{"formula": "TiCCl4F4", "sg": "P-1, #2", "xc": "r2SCAN+rVV10", "heat of formation [eV/atom]": -1.93}
{"formula": "AlZnBa", "sg": "P-6m2, #187", "xc": "LDA", "net spin moment [μB/atom]": 0.00}